amorphous GaZnO_x (Ga/Zn = 1/2), Zn atom (bonded to 4 O; 3.71 Å from the defect) at interstitial H (charge -1; as a hydroxyl; nearest metals Zn at 2.3 Å, Zn at 2.4 Å, Ga at 2.6 Å, Ga at 2.6 Å and Ga at 2.9 Å) by r²SCAN (remark: not checked against measurements; a learned potential made the glass; metals trap two of the electrons, and in HSE06 such forms are almost never as stable as charge +1; without the cell's charged background, about 0.2 eV higher per unit of positive charge; with the core hole its sign may differ) → Zn 1s binding energy shift without final-state effects, relative to the Zn average in the defect-free film -0.06 eV, defect-induced initial-state shift in the Zn 1s binding energy of the same atom -0.29 eV
a-InGaZnO (In:Ga:Zn = 5:1:3), Zn atom (bonded to 4 O; 3.96 Å from the defect) at an O vacancy holding one H (charge -1; as H on metal; the missing O was bonded to 2 In, 1 Ga and 1 Zn; nearest metals In at 1.8 Å, In at 1.9 Å, In at 2.7 Å, In at 3.3 Å and Ga at 3.6 Å) by r²SCAN (remark: not checked against measurements; a learned potential made the glass; it may ionize in a larger cell; metals trap two of the electrons, and in HSE06 such forms are almost never as stable as charge +1; without the cell's charged background, about 0.2 eV higher per unit of positive charge; with the core hole its sign may differ) → Zn 1s binding energy shift without final-state effects, relative to the Zn average in the defect-free film 0.00 eV, defect-induced initial-state shift in the Zn 1s binding energy of the same atom -0.22 eV
amorphous GaZnO_x (Ga/Zn = 1/1), Zn atom (bonded to 3 O; to 4 O without the defect; 2.62 Å from the defect) at an O vacancy (charge +2; the missing O was bonded to 2 Ga and 2 Zn; nearest metals Ga at 2.5 Å, Zn at 2.6 Å, Zn at 3.0 Å, Ga at 3.1 Å and Zn at 3.1 Å) by r²SCAN (remark: not checked against measurements; a learned potential made the glass; without the cell's charged background, about 0.2 eV higher per unit of positive charge; with the core hole its sign may differ) → Zn 1s binding energy shift without final-state effects, relative to the Zn average in the defect-free film 1.10 eV, defect-induced initial-state shift in the Zn 1s binding energy of the same atom 0.71 eV
amorphous GaZnO_x (Ga/Zn = 1/5), Zn atom (bonded to 5 O; 3.25 Å from the defect) at interstitial H (charge +1; as a hydroxyl; nearest metals Zn at 2.4 Å, Zn at 2.4 Å, Zn at 2.6 Å, Zn at 2.8 Å and Zn at 2.8 Å) by r²SCAN (remark: not checked against measurements; a learned potential made the glass; includes a lasting rearrangement of the glass; without the cell's charged background, about 0.2 eV higher per unit of positive charge; with the core hole its sign may differ) → Zn 1s binding energy shift without final-state effects, relative to the Zn average in the defect-free film -0.17 eV, defect-induced initial-state shift in the Zn 1s binding energy of the same atom -0.05 eV
a-InGaZnO (In:Ga:Zn = 4:2:3), Zn atom (neighbours O at 1.95, 1.96, 2.04 and 2.17 Å; nearest metal Zn at 2.84 Å; 1.99 Å from the defect) at an O vacancy (charge +2; the missing O was bonded to 1 In, 1 Ga and 1 Zn; nearest metals Zn at 2.0 Å, Ga at 2.5 Å, In at 2.5 Å, Zn at 3.2 Å and Ga at 3.6 Å) by r²SCAN (remark: not checked against measurements; a learned potential made the glass; without the cell's charged background, about 0.2 eV higher per unit of positive charge; with the core hole its sign may differ) → Zn 1s binding energy shift without final-state effects, relative to the Zn average in the defect-free film 0.91 eV, defect-induced initial-state shift in the Zn 1s binding energy of the same atom 0.96 eV
amorphous InZnO_x (In/Zn = 1/3), Zn atom (bonded to 4 O; 3.72 Å from the defect) at an O vacancy holding one H (charge -1; as H on metal; the missing O was bonded to 4 Zn; nearest metals Zn at 1.3 Å, Zn at 1.7 Å, Zn at 1.7 Å, Zn at 2.8 Å and In at 3.3 Å) by r²SCAN (remark: not checked against measurements; a learned potential made the glass; it may ionize in a larger cell; metals trap two of the electrons, and in HSE06 such forms are almost never as stable as charge +1; includes a lasting rearrangement of the glass; without the cell's charged background, about 0.2 eV higher per unit of positive charge; with the core hole its sign may differ) → Zn 1s binding energy shift without final-state effects, relative to the Zn average in the defect-free film -0.06 eV, defect-induced initial-state shift in the Zn 1s binding energy of the same atom -0.05 eV
amorphous In-Zn oxide (In:Zn = 1:5), Zn atom (bonded to 4 O; 2.57 Å from the defect) at interstitial H (charge +1; as a hydroxyl; nearest metals Zn at 2.4 Å, Zn at 2.4 Å, Zn at 2.6 Å, Zn at 2.7 Å and Zn at 2.7 Å) by r²SCAN (remark: not checked against measurements; a learned potential made the glass; without the cell's charged background, about 0.2 eV higher per unit of positive charge; with the core hole its sign may differ) → Zn 1s binding energy shift without final-state effects, relative to the Zn average in the defect-free film 0.07 eV, defect-induced initial-state shift in the Zn 1s binding energy of the same atom 0.35 eV
a-InGaZnO (In:Ga:Zn = 2:2:1), Zn atom (bonded to 4 O; to 3 O without the defect; 2.43 Å from the defect) at interstitial H (charge +1; as a hydroxyl; nearest metals Zn at 2.4 Å, Zn at 2.4 Å, In at 2.7 Å, In at 3.4 Å and Ga at 3.5 Å) by r²SCAN (remark: not checked against measurements; a learned potential made the glass; without the cell's charged background, about 0.2 eV higher per unit of positive charge; with the core hole its sign may differ) → Zn 1s binding energy shift without final-state effects, relative to the Zn average in the defect-free film 0.23 eV, defect-induced initial-state shift in the Zn 1s binding energy of the same atom 0.13 eV
amorphous form of InGaZnO4, Zn atom (bonded to 4 O; 3.16 Å from the defect) at interstitial H (charge -1; as a hydroxyl; nearest metals Zn at 2.4 Å, Ga at 2.5 Å, Ga at 2.5 Å, In at 2.7 Å and Zn at 3.2 Å) by r²SCAN (remark: not checked against measurements; a learned potential made the glass; metals trap two of the electrons, and in HSE06 such forms are almost never as stable as charge +1; includes a lasting rearrangement of the glass; without the cell's charged background, about 0.2 eV higher per unit of positive charge; with the core hole its sign may differ) → Zn 1s binding energy shift without final-state effects, relative to the Zn average in the defect-free film 0.08 eV, defect-induced initial-state shift in the Zn 1s binding energy of the same atom 0.30 eV
a-InGaZnO (In:Ga:Zn = 5:1:6), Zn atom (bonded to 5 O; 3.70 Å from the defect) at an O vacancy (charge +2; the missing O was bonded to 1 In, 1 Ga and 2 Zn; nearest metals In at 2.2 Å, Zn at 2.6 Å, Zn at 2.8 Å, Ga at 2.9 Å and Zn at 3.0 Å) by r²SCAN (remark: not checked against measurements; a learned potential made the glass; the structure isn't a minimum in HSE06; without the cell's charged background, about 0.2 eV higher per unit of positive charge; with the core hole its sign may differ) → Zn 1s binding energy shift without final-state effects, relative to the Zn average in the defect-free film 0.14 eV, defect-induced initial-state shift in the Zn 1s binding energy of the same atom 0.18 eV
a-InGaZnO (In:Ga:Zn = 1:1:2), Zn atom (bonded to 5 O; 2.59 Å from the defect) at interstitial H (charge +1; as a hydroxyl; nearest metals Ga at 2.4 Å, Zn at 2.6 Å, Zn at 2.8 Å, Ga at 2.8 Å and In at 3.0 Å) by r²SCAN (remark: not checked against measurements; a learned potential made the glass; without the cell's charged background, about 0.2 eV higher per unit of positive charge; with the core hole its sign may differ) → Zn 1s binding energy shift without final-state effects, relative to the Zn average in the defect-free film 0.07 eV, defect-induced initial-state shift in the Zn 1s binding energy of the same atom 0.30 eV
a-InGaZnO (In:Ga:Zn = 3:1:2), Zn atom (bonded to 4 O; 3.76 Å from the defect) at interstitial H (charge +1; as a hydroxyl; nearest metals Zn at 2.5 Å, In at 2.5 Å, Zn at 2.7 Å, In at 2.8 Å and Ga at 3.5 Å) by r²SCAN (remark: not checked against measurements; a learned potential made the glass; includes a lasting rearrangement of the glass; without the cell's charged background, about 0.2 eV higher per unit of positive charge; with the core hole its sign may differ) → Zn 1s binding energy shift without final-state effects, relative to the Zn average in the defect-free film 0.05 eV, defect-induced initial-state shift in the Zn 1s binding energy of the same atom 0.12 eV
amorphous InZnO_x (In/Zn = 1/2), Zn atom (bonded to 4 O; 3.98 Å from the defect) (the higher in shift of 2 such) at interstitial H (charge +1; as a hydroxyl; nearest metals Zn at 2.3 Å, In at 2.6 Å, In at 2.8 Å, In at 2.9 Å and Zn at 3.2 Å) by r²SCAN (remark: not checked against measurements; a learned potential made the glass; without the cell's charged background, about 0.2 eV higher per unit of positive charge; with the core hole its sign may differ) → Zn 1s binding energy shift without final-state effects, relative to the Zn average in the defect-free film 0.42 eV, defect-induced initial-state shift in the Zn 1s binding energy of the same atom 0.15 eV
a-InGaZnO (In:Ga:Zn = 2:1:2), Zn atom (with a share of the trapped electrons; neighbours O at 1.94, 2.00 and 2.04 Å; nearest metal Zn at 2.46 Å; 4.22 Å from the defect) at interstitial H (charge -1; as a hydroxyl; nearest metals Ga at 2.4 Å, Zn at 2.4 Å, Zn at 2.6 Å, Zn at 2.7 Å and Zn at 2.9 Å) by r²SCAN (remark: not checked against measurements; a learned potential made the glass; metals trap two of the electrons, and in HSE06 such forms are almost never as stable as charge +1; includes a lasting rearrangement of the glass; without the cell's charged background, about 0.2 eV higher per unit of positive charge; with the core hole its sign may differ) → Zn 1s binding energy shift without final-state effects, relative to the Zn average in the defect-free film 0.93 eV, defect-induced initial-state shift in the Zn 1s binding energy of the same atom 0.59 eV
a-InGaZnO (In:Ga:Zn = 1:1:4), Zn atom (bonded to 4 O; 3.54 Å from the defect) at interstitial H (charge +1; as a hydroxyl; nearest metals Zn at 2.3 Å, Zn at 2.5 Å, Zn at 2.5 Å, In at 2.6 Å and Ga at 2.7 Å) by r²SCAN (remark: not checked against measurements; a learned potential made the glass; without the cell's charged background, about 0.2 eV higher per unit of positive charge; with the core hole its sign may differ) → Zn 1s binding energy shift without final-state effects, relative to the Zn average in the defect-free film -0.33 eV, defect-induced initial-state shift in the Zn 1s binding energy of the same atom 0.03 eV
a-InGaZnO (In:Ga:Zn = 3:1:1), Zn atom (bonded to 4 O; to 5 O without the defect; 2.57 Å from the defect) at an O vacancy holding one H (charge -1; as H on metal; the missing O was bonded to 2 In and 1 Zn; nearest metals In at 1.6 Å, In at 2.1 Å, In at 2.2 Å, Zn at 2.6 Å and Zn at 3.1 Å) by r²SCAN (remark: not checked against measurements; a learned potential made the glass; it may ionize in a larger cell; metals trap two of the electrons, and in HSE06 such forms are almost never as stable as charge +1; without the cell's charged background, about 0.2 eV higher per unit of positive charge; with the core hole its sign may differ) → Zn 1s binding energy shift without final-state effects, relative to the Zn average in the defect-free film 0.60 eV, defect-induced initial-state shift in the Zn 1s binding energy of the same atom 0.46 eV
amorphous In-Ga-Zn oxide (In:Ga:Zn = 2:1:1), Zn atom (bonded to 4 O; to 5 O without the defect; 2.55 Å from the defect) at an O vacancy (charge 0; the missing O was bonded to 1 In, 1 Ga and 1 Zn; nearest metals Ga at 1.5 Å, In at 1.9 Å, Zn at 2.5 Å, Ga at 3.4 Å and Zn at 3.5 Å) by r²SCAN (remark: not checked against measurements; a learned potential made the glass; with the core hole its sign may differ) → Zn 1s binding energy shift without final-state effects, relative to the Zn average in the defect-free film 0.12 eV, defect-induced initial-state shift in the Zn 1s binding energy of the same atom 0.40 eV
a-InGaZnO (In:Ga:Zn = 1:3:6), Zn atom (bonded to 4 O; 3.20 Å from the defect) at interstitial H (charge -1; as H on metal; nearest metals Ga at 1.6 Å, Zn at 2.1 Å, In at 2.7 Å, Zn at 3.2 Å and Ga at 3.3 Å) by r²SCAN (remark: not checked against measurements; a learned potential made the glass; usually not the lowest form at this charge; includes a lasting rearrangement of the glass; without the cell's charged background, about 0.2 eV higher per unit of positive charge; with the core hole its sign may differ) → Zn 1s binding energy shift without final-state effects, relative to the Zn average in the defect-free film -0.24 eV, defect-induced initial-state shift in the Zn 1s binding energy of the same atom -0.07 eV
amorphous In-Ga-Zn oxide (In:Ga:Zn = 3:2:1), Zn atom (bonded to 5 O; 3.52 Å from the defect) at an O vacancy (charge +2; the missing O was bonded to 3 In and 1 Ga; nearest metals Ga at 2.1 Å, In at 2.3 Å, In at 2.4 Å, In at 2.8 Å and Zn at 2.9 Å) by r²SCAN (remark: not checked against measurements; a learned potential made the glass; includes a lasting rearrangement of the glass; without the cell's charged background, about 0.2 eV higher per unit of positive charge; with the core hole its sign may differ) → Zn 1s binding energy shift without final-state effects, relative to the Zn average in the defect-free film -0.38 eV, defect-induced initial-state shift in the Zn 1s binding energy of the same atom -0.42 eV
a-InGaZnO (In:Ga:Zn = 4:1:1), Zn atom (bonded to 3 O; to 4 O without the defect; 1.71 Å from the defect) at an O vacancy holding one H (charge -1; as H on metal; the missing O was bonded to 1 In and 2 Ga; nearest metals Zn at 1.7 Å, In at 1.8 Å, In at 2.3 Å, In at 2.4 Å and Ga at 3.5 Å) by r²SCAN (remark: not checked against measurements; a learned potential made the glass; metals trap two of the electrons, and in HSE06 such forms are almost never as stable as charge +1; without the cell's charged background, about 0.2 eV higher per unit of positive charge; with the core hole its sign may differ) → Zn 1s binding energy shift without final-state effects, relative to the Zn average in the defect-free film 0.97 eV, defect-induced initial-state shift in the Zn 1s binding energy of the same atom 0.75 eV